DFT results

crystal & symmetry & system & method & net moment [μB/atom] \\
\hline
CoCu & P6$_3$/mmc & +1.6% axial strain in the [1$\bar{1}$00] direction & PBE & 0.8 \\